## outward diffusion of O at the Al-terminated RuAl(100) surface, 1.4 O atoms/nm², from its most stable site up to 2.15 Å deep to that on the surface
rev-vdW-DF2 results
remark: not checked against measurements
overall barrier (without zero-point energy): 0.32 eV
zero-point correction to the barrier: -0.03 eV
rate prefactor (300 °C): 8.6e+12 s⁻¹

## W(110) with 3.5×10¹⁴ F/cm² on its terrace, etch step *WF3 + *F → WF4(g) (the W is an adatom, and takes F from the terrace), A = 1.13 nm² per surface cell
RPBE//r2SCAN+rVV10 results
remark: not checked against measurements; a structure isn't fully relaxed
overall barrier (largest rise from any state to a later one, desorption included): 3.42 eV

## N diffusion toward the bulk at the Al(111) surface, N coverage 2.0 × 10¹⁴ cm⁻², on-surface → subsurface (to 2.15 Å depth), lowest-energy site for each
RPBE on rescaled rev-vdW-DF2 geometries results
remark: a lower route may have been missed
overall barrier (without zero-point energy): 1.21 eV

## inward H diffusion step at the NiSi(111) surface terminated by Ni and Si, axes b < a < c, the most weakly bound atom of an adsorbed layer of 10.4 H atoms/nm² (8 per cell), with the others left on the surface, from its most stable site on the surface to that up to 2.15 Å deep
r2SCAN+rVV10 on rescaled rev-vdW-DF2 geometries results
remark: not checked against measurements; metastable, as a structure with two adatoms bonded lies lower
overall barrier (without zero-point energy): 0.61 eV